First-principles data

Au$_{3}$In$_{2}$Pd$_{3}$ in Pmmm by BLYP → D(E) averaged from about 0.4 eV below to about 0.4 eV above E$_{F}$ 0.324 states/eV per atom
SrAu2Zn2 in I4/mmm by PBEsol+SOC → formation energy from the elements -0.50 eV atom⁻¹
CaFeGe$_{2}$O$_{6}$ in C2/c, (0 0 1) facet, 7.8 Å thick film by PBEsol → net magnetization 0.40 μ_B/atom
Hf2CSb in P63/mmc, (11-20) surface, 8.4 Å film by PET-OMat-S (machine-learned potential) → surface energy γ 1.72 J m⁻²
In2GaP2As in Cm, Hg substituting for In (next to 1 As and 3 P), 1 in 12 by PBEsol → substitutional energy 1.17 eV
CsNaHgTe2 in I-4m2, (100) surface, 9.5 Å film by HSE06 → calculated direct band gap 1.431 eV
CaYAgCu in F-43m, neutral Ca-on-Y antisite, 32-atom cell by r²SCAN → D(E) averaged from about 0.4 eV below to about 0.4 eV above E$_{F}$ 0.666 states/eV per atom
InSc$_{3}$Zn$_{2}$ in P4/mmm, Mg-on-In substitution (MgIn), 25% Mg-doped by PBEsol → D(E) averaged from about 0.4 eV below to about 0.4 eV above E$_{F}$ 0.790 states/eV per atom
AsCu$_{4}$Hf$_{4}$P$_{3}$Si$_{2}$Sn$_{2}$ in Fmm2 by HSE06 (remark: doubtful: it includes the strain energy of another functional's geometry) → formation energy from the elements -0.56 eV atom⁻¹
Sn$_{2}$SrZn$_{2}$ in P2$_{1}$/m, (1 0 0) facet, 14.0 Å thick film by rev-vdW-DF2 → work function 3.85 eV
delta-Pd2Al3 in P-3m1 by r²SCAN → D(E) averaged from about 0.4 eV below to about 0.4 eV above E$_{F}$ 0.228 states/eV per atom
AgAlSe$_{4}$Zn$_{2}$ in I$\bar{4}$2m, (1 0 0) facet, 14.4 Å thick film by r²SCAN → ionisation energy 6.00 eV